First-principles data

r²SCAN gives the (100) face of alpha-PbO2-type germanium dioxide (6.5 Å thick film) an E$_{vac}$ − E$_{VBM}$ of 8.82 eV. PBE predicts that the (110) face of BrIKRb (space group P4/mmm) (7.1 Å thick film) has an E$_{vac}$ − E$_{VBM}$ of 5.80 eV. r²SCAN gives the (100) face of As$_2$GaIn$_2$Sb (space group Imm2) (8.6 Å thick film) an E$_{vac}$ − E$_{VBM}$ of 5.08 eV. PBEsol predicts that NiPdSi$_2$ (space group P2$_1$/m) has a cell volume per atom of 13.3 Å³/atom.